| Formula | Theory | Remark | Result |
|---|---|---|---|
| amorphous Sn0.65In0.25Ga0.1Ox | r²SCAN+rVV10 | a learned potential made the glass; this method failed its lab check; its conductivities tend to be low | Allen-Feldman thermal conductivity at 600 K 0.938 W/m·K |
| amorphous Si0.43La0.24Nb0.19Al0.14O1.9 | r²SCAN+rVV10 | a learned potential made the glass; this method failed its lab check; its conductivities tend to be low | Allen-Feldman thermal conductivity at 600 K 0.810 W/m·K |
| amorphous lanthanum aluminum oxynitride (Al/(La+Al) = 0.34, N/(N+O) = 0.16) | r²SCAN+rVV10 | a learned potential made the glass; this method failed its lab check; its conductivities tend to be low | Allen-Feldman thermal conductivity at 100 K 0.395 W/m·K; Allen-Feldman thermal conductivity at 150 K 0.531 W/m·K; Allen-Feldman thermal conductivity at 200 K 0.624 W/m·K; Allen-Feldman thermal conductivity at 250 K 0.686 W/m·K; Allen-Feldman thermal conductivity at 400 K 0.779 W/m·K; Allen-Feldman thermal conductivity at 500 K 0.807 W/m·K |
| amorphous In66Zn34 oxide | r²SCAN+rVV10 | a learned potential made the glass; this method failed its lab check; its conductivities tend to be low | Allen-Feldman thermal conductivity at 100 K 0.450 W/m·K; Allen-Feldman thermal conductivity at 150 K 0.579 W/m·K; Allen-Feldman thermal conductivity at 200 K 0.666 W/m·K; Allen-Feldman thermal conductivity at 250 K 0.725 W/m·K; Allen-Feldman thermal conductivity at 400 K 0.813 W/m·K; Allen-Feldman thermal conductivity at 500 K 0.838 W/m·K |
| amorphous Ti71Ta16Zr13 oxide | r²SCAN+rVV10 | a learned potential made the glass; this method failed its lab check; its conductivities tend to be low | Allen-Feldman thermal conductivity at 100 K 0.452 W/m·K; Allen-Feldman thermal conductivity at 150 K 0.661 W/m·K; Allen-Feldman thermal conductivity at 200 K 0.815 W/m·K; Allen-Feldman thermal conductivity at 250 K 0.928 W/m·K; Allen-Feldman thermal conductivity at 400 K 1.11 W/m·K; Allen-Feldman thermal conductivity at 500 K 1.17 W/m·K |
| amorphous Ge39Ga30Se31 | r²SCAN+rVV10 | a learned potential made the glass; this method failed its lab check; its conductivities tend to be low | Allen-Feldman thermal conductivity at 600 K 0.313 W/m·K |
| amorphous Hf50Lu28La22 oxide | r²SCAN+rVV10 | a learned potential made the glass; this method failed its lab check; its conductivities tend to be low | Allen-Feldman thermal conductivity at 100 K 0.406 W/m·K; Allen-Feldman thermal conductivity at 150 K 0.543 W/m·K; Allen-Feldman thermal conductivity at 200 K 0.642 W/m·K; Allen-Feldman thermal conductivity at 250 K 0.713 W/m·K; Allen-Feldman thermal conductivity at 400 K 0.821 W/m·K; Allen-Feldman thermal conductivity at 500 K 0.853 W/m·K |
| amorphous Zn0.67Ga0.25In0.08Ox | r²SCAN+rVV10 | a learned potential made the glass; this method failed its lab check; its conductivities tend to be low | Allen-Feldman thermal conductivity at 600 K 0.853 W/m·K |
| amorphous Ge0.42Ti0.27Nb0.19Hf0.12O2.1 | r²SCAN+rVV10 | a learned potential made the glass; this method failed its lab check; its conductivities tend to be low | Allen-Feldman thermal conductivity at 100 K 0.394 W/m·K; Allen-Feldman thermal conductivity at 150 K 0.529 W/m·K; Allen-Feldman thermal conductivity at 200 K 0.622 W/m·K; Allen-Feldman thermal conductivity at 250 K 0.690 W/m·K; Allen-Feldman thermal conductivity at 400 K 0.807 W/m·K; Allen-Feldman thermal conductivity at 500 K 0.847 W/m·K |
| amorphous La0.61Si0.22Al0.11Zr0.06O1.64 | r²SCAN+rVV10 | a learned potential made the glass; this method failed its lab check; its conductivities tend to be low | Allen-Feldman thermal conductivity at 100 K 0.380 W/m·K; Allen-Feldman thermal conductivity at 150 K 0.505 W/m·K; Allen-Feldman thermal conductivity at 200 K 0.588 W/m·K; Allen-Feldman thermal conductivity at 250 K 0.644 W/m·K; Allen-Feldman thermal conductivity at 400 K 0.729 W/m·K; Allen-Feldman thermal conductivity at 500 K 0.754 W/m·K |
| amorphous Ta0.6Nb0.4O2.5 | r²SCAN+rVV10 | a learned potential made the glass; this method failed its lab check; its conductivities tend to be low | Allen-Feldman thermal conductivity at 100 K 0.378 W/m·K; Allen-Feldman thermal conductivity at 150 K 0.508 W/m·K; Allen-Feldman thermal conductivity at 200 K 0.599 W/m·K; Allen-Feldman thermal conductivity at 250 K 0.664 W/m·K; Allen-Feldman thermal conductivity at 400 K 0.774 W/m·K; Allen-Feldman thermal conductivity at 500 K 0.811 W/m·K |
| amorphous In11Sn7Se52Te30 | r²SCAN+rVV10 | a learned potential made the glass; this method failed its lab check; its conductivities tend to be low | Allen-Feldman thermal conductivity at 600 K 0.152 W/m·K |